Cu2MgSnSe4 (I-4) | r²SCAN + spin-orbit coupling | band gap E_g including spin-orbit coupling (r2SCAN): 0.24 eV